Simulation summary

Formula & Symmetry & Theory & Result \\
\hline
Ba$_2$RhAs & Amm2 & r²SCAN+rVV10 & interband ε$_2$ at 3 eV 8.3; interband ε$_2$ at 5 eV 6.1 \\
PtIrTe4 & P2/m & r²SCAN+rVV10 & C$_{abs}$/V of a small sphere in water (400–700 nm) 14 μm²/μm³; C$_{abs}$/V of a small sphere in water (700–1350 nm) 4.5 μm²/μm³ \\
Cs$_2$MnVSe$_4$ & Fddd & r²SCAN+rVV10 shifted to the HSE06 gap & calculated blueshift of the absorption onset from the bandgap 0.30 eV; energy at which direct absorption first reaches 10 per micrometre 2.18 eV; α at 589 nm (direct transitions only) 0.00 per μm; limiting efficiency of a 0.5-micrometre-thick solar cell based on the direct absorption spectrum 13.4 % \\
Hf$_4$Ti$_2$Ga$_3$C$_3$ & C2/c & DFT-r2SCAN & calculated band-gap energy (incl. SOC) 0.00 eV \\